Calculated properties

Crystal & Symmetry & System & Theory & Remark & Result \\
\hline
Bi$_{4}$Nb$_{4}$Cd$_{3}$Mg & No. 38 & - & PET-OMat-S (machine-learned potential) & without LO-TO splitting & highest optical phonon frequency at Γ 223 1/cm \\
CaFeOS & Cmc21 & - & r²SCAN & - & maximum site-projected spin moment 3.380 μ_B \\
AuIr$_{3}$ & No. 123 & - & PET-OMat-S (machine-learned potential) & - & bulk elastic modulus 253 GPa \\
TlLaSeTe & No. 187 & -1.6% (0001) biaxial strain & HSE06 & - & lattice strain perpendicular to the (0001) planes 1.281 % \\